Calculated properties

vertical WS2/Bi2Se3 heterostructure of monolayers
functional: r2SCAN+rVV10
binding energy Eb: 15.4 meV/Å^2
d_int: 3.37 Å
interface dipole potential step: -0.0409 eV

Ru (10-11) on top of Cu (100), coincidence cell 2
functional: r2SCAN+rVV10
W_sep: 4.24 J/m^2
minimum interfacial distance: 2.47 Å
Φ(Ru) − Φ(Cu): 0.497 eV

wurtzite-derived N3PZn2
functional: r2SCAN+rVV10
formation energy: -0.60 eV atom⁻¹

Fm-3m Yb(111) on Pnma YF3(101)
functional: r2SCAN+rVV10
remark: this method failed a lab check: work of separation
W_sep: 0.728 J/m^2

F-43m GaN(111)A on P-3m1 SnS2(0001)
functional: r2SCAN+rVV10
W_sep: 1.19 J/m^2
minimum interfacial distance: 1.67 Å
interfacial dipole energy: -0.445 eV

BaCu2O2 (100) on top of AlGaAs2 (100) [zincblende (110)], coincidence cell 2
functional: r2SCAN+rVV10
W_sep: 0.943 J/m^2
minimum interfacial distance: 1.78 Å
interfacial dipole energy: -1.43 eV

F-43m TiPtSn(110) on F-43m TiNiSn(110)
functional: r2SCAN+rVV10
W_sep: 4.30 J/m^2
minimum interfacial distance: 2.53 Å
interfacial dipole energy: 0.287 eV

tetragonal GeO2 (100) on top of Ag2SiO3 (001)
functional: r2SCAN+rVV10
W_sep: 0.985 J/m^2
minimum interfacial distance: 1.85 Å
interfacial dipole energy: 2.48 eV

Pm-3m NiAl(111) on Pm-3m PdCu3(111), fit 3
functional: r2SCAN+rVV10
W_sep: 3.37 J/m^2
minimum interfacial distance: 2.37 Å
Φ(NiAl) − Φ(PdCu3): -0.485 eV

TiO2 (112) (I4_1/amd)/La2Si2O7 (011) junction
functional: r2SCAN+rVV10 with HSE06 band edges
Ev(TiO2) - Ev(La2Si2O7): -2.09 eV
Ec(TiO2) - Ec(La2Si2O7): -5.44 eV

YNiSb (100) on top of ThCl4 (001)
functional: r2SCAN+rVV10
W_sep: 0.858 J/m^2
minimum interfacial distance: 2.21 Å
interfacial dipole energy: -0.246 eV

junction between Si0.09375Ge0.8125Sn0.09375 and GaAs, coherently strained to (110)-oriented GaAs
functional: HSE06 + spin-orbit coupling
Ev(Si0.09375Ge0.8125Sn0.09375) - Ev(GaAs): 0.703 eV
computed energy gap of Si0.09375Ge0.8125Sn0.09375: 0.507 eV
computed energy gap of GaAs: 1.30 eV